- splitting of surface-bound CH₃CH₂OH into surface-bound CH₂CH₂OH and H on the ruthenium (0001) surface already carrying 1.9 cyclopentadienyl ligands per square nanometer, 1.59 nm² cell: harmonic transition-state theory on optB88-vdW//rev-vdW-DF2 (remark: the same calculation in rev-vdW-DF2 missed its lab check on clean surfaces' barriers) log10 of the forward rate constant in s⁻¹ (200 °C) 4.5, log10 of the forward rate constant in s⁻¹ (300 °C) 5.8, log10 of the forward rate constant in s⁻¹ (400 °C) 6.8, log10 of the backward rate constant in s⁻¹ (300 °C, per site at unit coverages) 5.0
- a shorted capacitor of polar (Pca21) Hf0.5Zr0.5O2 (111) between Pt(111) electrodes, 6 cation planes thick, ordered alloy, fcc Pt strained to fit the film, abrupt single-domain model, polarization counted from cubic fluorite, with Al in place of all the outermost cations and 1/2 O removed for each outermost cation at its top interface: r2SCAN+rVV10 (remark: not checked against measurements; an electrode reconstructed; such voltages were far off in lab checks, mostly with the wrong sign) built-in voltage (top electron barrier minus bottom, at zero displacement field) 0.25 V
- amorphous multicomponent oxide with In, Ga and Zn cations in a mole ratio of 1:2:1, Zn atom (neighbours O at 1.87, 1.93 and 1.93 Å; nearest metal Ga at 3.13 Å; 2.02 Å from the defect) at an O vacancy with two H 2.4 and 2.7 Å away (charge +1; as H2; the missing O was bonded to 1 In, 1 Ga and 1 Zn; the metals nearest to the vacant site are Ga at 2.0 Å, Zn at 2.0 Å, In at 2.9 Å, Ga at 3.1 Å and Ga at 3.2 Å): r2SCAN meta-GGA (remark: a learned potential made the glass; this form is never the stable one in HSE06) net s spin on the atom (in its PAW sphere) 0.018 electrons, net p spin on the atom (in its PAW sphere) 0.027 electrons, net d spin on the atom (in its PAW sphere) 0.012 electrons
- trigonal tantalum heminitride (P3̄m1, trigonal), molybdenum atoms randomly occupying tantalum lattice sites, 12.1 per 100 lattice sites, or 18% of the Ta sites: r2SCAN on PBEsol geometries rough share of the projected density of states at the Fermi level (on N) 6 %, rough share of the projected density of states at the Fermi level (on Mo) 28 %
- clean Cu(100), S atom (bonded to H and C, and to 2 Cu of the surface) of intact adsorbed EtSH, coverage 0.99 per nm²: r2SCAN+rVV10 bond length S-H 1.35 Å, bond length S-C 1.83 Å, shortest bond length S-Cu (to the surface) 2.27 Å, longest bond length S-Cu (to the surface) 2.30 Å, height above the adsorbate-free surface's top heavy atom 1.9 Å
- Ge(110) surface with each topmost Ge atom bonded to one H atom, etch step (*Ge)(*GeH)2GeF + HCl(g) → (*GeH)2GeClF + *GeH (HCl breaking the Ge-Ge back bond), 1.36 nm² cell: HSE06-D3(BJ)//r2SCAN+rVV10 with a ωB97M-V cluster correction (remark: r2SCAN+rVV10 missed its lab check on barriers) activation barrier (from the adsorbed state) 2.08 eV, transition-state energy (relative to the separated reactants) 1.77 eV, reverse barrier 2.00 eV
- clean (101̄0)-oriented GaN surface, I atom (bonded to Ga of the surface) of reacted SiH2I2 (split into H2ISi (on Ga and N) and I (on Ga)), coverage 1.01 per nm²: HSE06 ΔSCF on r2SCAN+rVV10 geometries (remark: its lab check passed, but had no case like this; other products may be lower) core-level I 3d5/2 binding energy (from the vacuum level of the adsorbate-free surface, calibrated to one measured line) 624.44 eV
- 3C-SiC (F-43m), C on Si's site next to a vacancy of Si, in its lowest form at each charge: r2SCAN meta-GGA (remark: the spin is unsure; not checked against measurements) relaxation volume (charge 0) -6.6 Å³, slope of the formation energy with tensile biaxial strain in the (001) plane (charge 0, minimum over orientations) 50 meV/%, slope of the formation energy with tensile biaxial strain in the (001) plane (charge 0, maximum over orientations) 166 meV/%, slope of the formation energy with tensile strain under uniaxial stress along [110] (charge 0, minimum over orientations) 5 meV/%, slope of the formation energy with tensile strain under uniaxial stress along [110] (charge 0, maximum over orientations) 98 meV/%
- amorphous GaZnO_x (Ga/Zn = 2/1), Zn atom (bonded to 4 O at 1.93 to 2.11 Å), defect-free, quenched sample 3: HSE06 on r2SCAN geometries (remark: such values missed their lab check; a learned potential made the glass) quadrupole coupling C_Q of ⁶⁷Zn 49.4 MHz
- HfNI₃* → HfI₃* + N* on the Hf/N-terminated HfN(100) surface: r2SCAN+rVV10//rev-vdW-DF2 (remark: the same calculation in rev-vdW-DF2 missed its lab check; further bonds break past the saddle) activation barrier from the adsorbed reactant 3.28 eV
- alpha-quartz SiO2 (P3221), Ga on Si's site next to P on Si's site, charge +1, spin 1/2, about C1 symmetry, nucleus: Si with 4 O at 1.60 to 1.64 Å, 3.87 Å from the atom with the most spin: PBEsol on HSE06 geometries (remark: HSE06, which gave the structure, may spread the hole too far) net spin on the atom (in its Voronoi cell) -0.001 electrons
- gaseous Sc(OH)(OiPr)2, name: hydroxodiisopropoxoscandium: ωB97M-V//ωB97X-D3(BJ) change in the cation's energy on relaxing from the neutral's geometry -0.70 eV
- ordered Hf₀.₅Zr₀.₅O₂ (Pc, monoclinic), N–Al complex (N_O–Al_Zr), polar orthorhombic phase, Hf and Zr in alternate (001) planes, charge +3, spin 1/2, on the O site with 1 Hf and 2 Zr at a mean 2.11 Å, about C1 symmetry, nucleus: N with 2 O at 1.32 to 1.35 Å and 1 Al at 1.94 Å, part of the defect and with the most spin: HSE06 hybrid DFT net p spin on the atom (in its PAW sphere) 0.415 electrons
- cubic gold (Fm3̄m, cubic), freestanding 0.71-nm-thick (111)-oriented thin film, 3 atomic layers, with 6.8 F atoms/nm² adsorbed in an ordered layer on the top face, 300 K, current along [1-21]: PBEsol on rescaled r2SCAN geometries (remark: not checked against measurements) ballistic conductance per width 6.77 G₀/nm, ballistic conductance per cross-sectional area 0.741 ×10¹⁵ S/m², ratio to the bulk's ballistic conductance per area 0.839, ratio to the bulk's conductivity (at the same constant relaxation time) 0.692, ratio to the clean film's ballistic conductance (along the same crystal direction) 0.807
- elementary step HI* → H* + I* over the silicon-terminated (112) facet of tetragonal WSi₂ with oxygen preadsorbed at 14.5 atoms nm⁻², 1.24 nm² cell: rev-vdW-DF2 (remark: this method missed its lab check on clean surfaces' barriers; the layer has a lower arrangement that the search missed; the barrier may be too high, as the path starts above the reactants' lowest state; the surface itself rearranges; the layer rearranges into a higher form than its reference, and a lower one may exist; may include a further rebuilding of the surface) energy of the transition state relative to the gas-phase reactant 1.58 eV
- monoclinic zirconium oxide (P2₁/c, monoclinic), Ta–Ga complex (Ta_Zr–Ga_Zr), charge +1, spin 1/2, about C1 symmetry, nucleus: O with 1 Ga at 1.91 Å and 2 Zr at 2.04 to 2.15 Å, 2.74 Å from the atom with the most spin: PBEsol on HSE06 geometries (remark: a lower, rearranged state exists) isotropic ¹⁷O hyperfine coupling a -4.18 MHz, axial ¹⁷O hyperfine coupling b (A∥ = a + 2b) -9.63 MHz, quadrupole coupling eQVzz/h of ¹⁷O -1.91 MHz, net spin on the atom (in its Voronoi cell) 0.061 electrons
- amorphous multicomponent oxide with In, Ga and Zn cations in a mole ratio of 10:1:1, In atom (bonded to 5 O; 3.70 Å from the defect) at an O vacancy (charge +2; the missing O was bonded to 4 In; nearest metals In at 2.1 Å, In at 2.2 Å, In at 2.5 Å, In at 2.6 Å and Zn at 3.4 Å): r2SCAN meta-GGA (remark: not checked against measurements; a learned potential made the glass; without the cell's charged background, about 0.2 eV higher per unit of positive charge; with the core hole its sign may differ) initial-state In 1s binding-energy shift (relative to its element's mean in the defect-free film) -0.53 eV, initial-state In 1s binding-energy shift (relative to the same atom without the defect) 0.01 eV
- solid Os(C10H22N2)O2 (C10H22N2 has SMILES CC(C)(C)[N-]CC[N-]C(C)(C)C), molecular crystal, space group Pbcn, 4 formula units per primitive cell: rev-vdW-DF2 (remark: this method missed its lab check on differences between like compounds; probably too high, as the crystal has no thermal expansion or disorder) sublimation entropy at 298 K and 1 bar 219 J/(mol K)
- Rh(MeCp)(chd) adsorbed on Rh(111) precovered with 7.6 O per nm², 1.57 nm² cell, chd: 1,3-cyclohexadiene: rev-vdW-DF2 (remark: includes a transfer of charge that depends on the cell, and is probably overstated; the layer has a lower arrangement that the search missed; the search may have missed a lower arrangement of the layer) longest Rh-C bond length within the adsorbate 2.25 Å, longest C-C bond length within the adsorbate 1.54 Å
- wurtzite AlN(0001) thin-film capacitor with its top and bottom Cr(001) electrodes shorted together, 8 cation planes thick, bcc Cr strained to fit the film, abrupt single-domain model: HSE06 band edges on the r2SCAN+rVV10 line-up (remark: this method missed its lab check; sensitive to spin) electron barrier (interface that the polarization points away from) 2.44 eV, electron barrier (interface that the polarization points toward) 2.45 eV, hole barrier (interface that the polarization points away from) 3.23 eV, hole barrier (interface that the polarization points toward) 3.22 eV
- metal-ferroelectric-metal stack of (001)-oriented P4mm PbZr₀.₅Ti₀.₅O₃ and V(001) electrodes at zero bias, 16 cation planes thick, ending in (Zr,Ti)O2 below and PbO above, ordered alloy, bcc V strained to fit the film, single domain: PBEsol on r2SCAN+rVV10 geometries (remark: not checked against measurements; the electrode is strained by up to 5.3%; a band edge is near the Fermi level in r2SCAN+rVV10, so carriers may spill into the film; an interface reacted; carriers spilled into the film in r2SCAN+rVV10, so barriers and fields reflect a pinned band edge, not the interface; such voltages were far off in lab checks, mostly with the wrong sign) built-in voltage (top electron barrier minus bottom, at zero displacement field) 0.95 V
- Y+Mo co-substituted HfO₂ with the tetragonal P42/nmc structure (cation-site fractions: 6.25% Y, 3.12% Mo), stress-free, one quasi-random Hf29Y2MoO64 cell: r2SCAN+rVV10 (remark: the cell is held, and may deform if free) mean Born effective charge of Y 4.00 e, mean Born effective charge of Hf 5.28 e, mean Born effective charge of Mo 5.81 e, mean Born effective charge of O -2.61 e
- zinc-blende indium(III) phosphide (F4̄3m, cubic), P–Be complex (P_In–Be_In), charge +1, Cs symmetry, local vibrational mode: the 3rd highest of 14 found about its light atoms: r2SCAN meta-GGA (remark: further local modes may be missing; the cell may be too small) harmonic wavenumber 380 cm-1, harmonic wavenumber (64-site cell, one k-point) 383 cm-1
- precursor complex for gas-phase protolysis, WOF₄ + CH₃CH(CH₃)OH → WO(CH₃CH(CH₃)O)F₃ + HF, singlet: ωB97X-D3(BJ) W-F distance (bond that the reaction breaks) 1.87 Å, W-F Mayer bond order (bond that the reaction breaks) 0.97, H-O distance (bond that the reaction breaks) 0.97 Å, H-O Mayer bond order (bond that the reaction breaks) 0.94, W-O distance (bond that the reaction forms) 2.33 Å, W-O Mayer bond order (bond that the reaction forms) 0.26
- tetragonal Al₃Ru₂ (I4/mmm, tetragonal), vacancy-mediated migration of Ge, starting from Ge on Ru's site and a vacancy of Ru, whose lowest pair has Ge moved to Al's site, rich limits set by the pure elements or spontaneous vacancies, ignoring other compounds: r2SCAN meta-GGA (remark: this method missed its lab check; an upper bound; diffusion in real samples may be far faster) activation energy of diffusion with equilibrium vacancies (Ru-rich) 5.29 eV, activation energy of diffusion with equilibrium vacancies (Al-rich) 3.38 eV
- Na₂Si₂O₅ glass, one Ar atom, at one cell's lowest site, centred 2.82 Å from the nearest atom of the undisturbed glass, closest contact Ar to Na 2.89 Å, at rest: r2SCAN+rVV10 (remark: a learned potential made the glass) harmonic wavenumber of the guest with the glass held still (highest mode) 130 cm-1, harmonic wavenumber of the guest with the glass held still (2nd highest mode) 110 cm-1, harmonic wavenumber of the guest with the glass held still (3rd highest mode) 60 cm-1
- a C dangling bond (backed by three Si) with added S near the interface of SiO2 on the polar faces of 4H-SiC, 1.0 Å into the 4H-SiC from interface 2, the C face, (000-1), of 4H-SiC against SiO2: HSE06 hybrid DFT (remark: one site in one model; the site was built around H, so may be tight; a lower structure may be missing; not checked against measurements) passivation reaction energy (negative if exothermic) exchanging atoms with orthorhombic S8 (Fermi level at mid-gap of 4H-SiC) 1.11 eV, passivation reaction energy (negative if exothermic) from H2S, releasing H2 (Fermi level at mid-gap of 4H-SiC) 1.53 eV
- bare wurtzite ZnO(10-10), band of the symmetric Hf-O stretch of O bonded to Hf and three Zn (mixed with the Zn-O stretch of O bonded to Hf and three Zn; one mode per cell) at the reacting site after the step HfCl4 → HfCl3* + Cl*, 1.3 nm² cell: r2SCAN+rVV10 (remark: not checked against measurements; the product may have lower forms) infrared intensity (per cell, field normal to the surface) 50 km/mol
- interstitial O near the interface of amorphous HfO2 on amorphous In2O3, 1.7 Å into the amorphous HfO2 from interface 2, bonded to 2 In + 1 O at charge +2, bonded to 2 Hf + 1 In at charge -2: HISS (remark: one site in one model; the defect moves or rebonds away from this site; not converged with the cell's size; its depth differs with its charge; the same calculation in HSE06 missed its lab check) effective correlation energy U (charge 0) 0.29 eV
- the second transition state in the aqueous oxidation of the Si-Si bond of SiH3-SiH3 (a cluster model of silicon) by H2O2, 2 further explicit waters, etchant at 1 mol/L, multistep oxidation; at this point: Si-O forms, Si-Si breaks and O-O breaks: B3LYP-D4/C-PCM Si-Si distance (bond to the leaving group) 2.404 Å, magnitude of the imaginary frequency 300 cm-1, Si-O distance (forming bond) 2.688 Å, angle between the forming bond and the bond to the leaving group 43 degrees
- W(CO)₆ on θ = 0.5 ML O (threefold hollows, 2×1) on W(110), coverage 0.88 per nm², reacted: split into WC5O5 (on W) and CO (on W), 1 W-C bond opened: vdW-DF2 (remark: not checked against measurements; other products may be lower) reactive adsorption energy from the gas (negative if exothermic) -0.15 eV
- clean NiSi(010) (Pnma setting, b the shortest axis), S atom (bonded to 2 O, and to Ni of the surface) of intact adsorbed SO2, coverage 0.89 per nm²: r2SCAN ΔSCF on r2SCAN+rVV10 geometries (remark: not checked against measurements; the thin slab distorts; the surface is metastable, as it has a lower form) core-level S 2p3/2 binding-energy shift (relative to S bonded to 2 O in gaseous SO2, after adding the adsorbate-free surface's work function) -5.25 eV, initial-state part of the S 2p3/2 shift (relative to S bonded to 2 O in gaseous SO2, after adding the adsorbate-free surface's work function) -0.92 eV, final-state (screening) part of the S 2p3/2 shift (relative to S bonded to 2 O in gaseous SO2, after adding the adsorbate-free surface's work function) -4.33 eV